Simulation summary

We ran r²SCAN+rVV10 with HSE06 band edges on F on Se's site in WMoSe4 (space group P-6m2) (site 2g at 0 0 0.37, in the growth that favours it most) and found that its formation energy with Fermi level at valence band top (charge +1) is 1.09 eV, its formation energy with Fermi level at valence band top (charge 0) is 1.67 eV and its formation energy with Fermi level at valence band top (charge -1) is 3.07 eV.
When S vacancy in wurtzite-stannite Cu2CdGeS4 (space group Pmn21) (site 4b at 0.23 0.84 0.86, in the growth that favours it most) is calculated with r²SCAN with HSE06 band edges (remark: further charges may be stable), the formation energy with Fermi level at valence band top (charge 0) is 1.34 eV.